Within ωB97X-D3(BJ), gaseous Sc(NH2)(OEt)2 (name: amidodiethoxoscandium) is found to have a R_Sc–N of 2.001 angstrom, a scandium–oxygen distance (centre to ligand) of 1.876 angstrom, a N–Sc–O angle of 118 deg and an O–Sc–O angle of 124 deg.

Within ωB97X-D3(BJ), gaseous Sc(NH2)(OiPr)2⁻ (doublet, anion of: amidodiisopropoxoscandium) is found to have a R_Sc–N of 2.049 angstrom, a scandium–oxygen distance (centre to ligand) of 1.920 angstrom, a smallest N–Sc–O valence angle of 111 deg, a largest ∠N–Sc–O of 112 deg and an O–Sc–O angle of 116 deg.